Calculated properties

r²SCAN+rVV10 gives HfO$_2$ in the tetragonal P42/nmc structure with Mg replacing 3.12% of the cations, charge-balanced by vacancies on 1.56% of the O sites (film constrained in plane to the (111) net of the polar phase, biaxially strained by -2%, own lowest-energy orientation, alloy modeled by one Hf$_{31}$MgO$_{63}$ SQS) (remark: the tetragonal cell is distorted, and is tetragonal only on average) a volume per cation site of 32.80 Å^3 and a mean in-plane stress (tensile positive) of -2.7 GPa.

r²SCAN+rVV10 gives polar orthorhombic (Pca21) HfO2 with Bi on 12.5% of the cation sites and compensating vacancies on 3.12% of the O sites (stress-free, one quasi-random Hf28Bi4O62 cell, uniform polarization reversal with oxygen crossing the cation planes, through Pbcm) a V$_{TS}$ per cation of 33.38 Å^3 and a computed band gap E$_g$ (at the transition state) of 2.86 eV.